{"compound": "TiGeO4", "space_group": "Cmmm", "method": "GGA-PBEsol", "unit-cell edge length a [Å]": 6.403, "b-axis lattice constant [Å]": 6.429, "cell parameter along the c axis [Å]": 2.894, "volumetric mass density [g/cc]": 5.143, "average nearest-neighbour interatomic distance [Å]": 1.912, "minimum first-shell distance around O [Å]": 1.898}
{"compound": "CuVI2F", "space_group": "C2/m", "method": "HSE", "net magnetization [Bohr magnetons per atom]": 0.00}
{"compound": "GaInCu2O4", "space_group": "Pnnm", "system": "+2% biaxial strain parallel to (100)", "method": "BLYP", "average volume per atom [Å³/atom]": 13.8}
{"compound": "Zn3Mg4O7", "space_group": "R-3m", "method": "GGA-PBEsol", "remark": "doubtful: it includes the strain energy of another functional's geometry", "E_form [eV/atom]": -2.16}
{"compound": "TaVSe5", "space_group": "Pm", "method": "SCAN", "electronic DOS in a window of about ±0.2 eV centered on the Fermi energy [states/eV per atom]": 0.439, "spin polarization near the Fermi level [%]": 55.73, "maximum spin magnetic moment on a single atom [μB]": 1.558}
{"compound": "LiCsH4SO5", "space_group": "Cm", "system": "ε_biax = +3% in the (001) plane, all other strains zero", "method": "GGA-PBE", "remark": "doubtful", "directionally averaged hole effective mass (harmonic mean) [m_e]": 3.583}
{"compound": "Co2EuSi2", "space_group": "I4/mmm", "system": "-1% biaxial strain parallel to (001)", "method": "LDA (VWN)", "net magnetization [Bohr magnetons per atom]": 1.36}
{"compound": "LiNaS", "space_group": "P63/mmc", "method": "PET-OMAD-S+D3(BJ) (machine-learned potential)", "lowest optical-branch frequency at the BZ center (negative for an imaginary mode) [cm-1]": -52.04}
{"compound": "Al3Rh", "space_group": "P4/mmm", "method": "WC", "electronic DOS in a window of about ±0.2 eV centered on the Fermi energy [states/eV per atom]": 0.400, "average v_F [10⁵ m/s]": 7.286}
{"compound": "FeLa2LiO6", "space_group": "R-3", "system": "ε_biax = +2.4% in the (0001) plane, all other strains zero", "method": "r²SCAN", "directionally averaged hole effective mass (harmonic mean) [m_e]": 1.334, "maximum spin magnetic moment on a single atom [μB]": 2.588, "strain energy E_s [meV/atom]": 10.28, "mean in-plane stress σ_∥ (positive = tensile) [GPa]": 6.253}
{"compound": "ZrHf2C2N", "space_group": "I4mm", "method": "PET-MAD-S 1.6 (machine-learned potential)", "shear modulus (VRH average) [GPa]": 165.2, "isotropic Young's modulus in the Voigt–Reuss–Hill (VRH) scheme [GPa]": 393.8, "elastic constant C11 [GPa]": 419.1, "elastic constant C12 [GPa]": 151.4, "elastic constant C13 [GPa]": 69.73, "elastic constant C33 [GPa]": 498.4}
{"compound": "Zn2CdTe3", "space_group": "C2221", "method": "bond-order (force field)", "average volume per atom [Å³/atom]": 29.5}